First-principles data

Bis(ethylcyclopentadienyl)ruthenium adsorbed on a full inhibitor layer of methanethiol (bound by MeSH → CH3S* + ½ H2; 6.2 per nm²) on pristine (100) surface of TiN (A = 1.78 nm², P = 10 Pa) was studied in transition-state theory on optB88-vdW//r²SCAN+rVV10 (remark: not checked against measurements; with estimated vibrations), where its lg θeq for molecular adsorption at 250 °C, with no reactions considered equals -6.4. Within r²SCAN+rVV10, initially bare NiAl(110), after adsorbing 13.0 N per nm² (0.92 nm² cell) (remark: a rebuilt layer, which a real surface needn't reach) is found to have a mean net atomic charge (Bader) before modification, surface Ni that gains 1 added N neighbours of -1.79 e, a mean QTAIM (Bader) atomic charge of surface Ni in the modified surface, 1 added N attached of -0.65 e, a mean d(Ni–Al) of intact back bonds, pre-modification, surface Ni receiving 1 added N of 2.466 Å and a final mean length of surviving Ni–Al back bonds at surface Ni coordinated by 1 added N of 2.571 Å.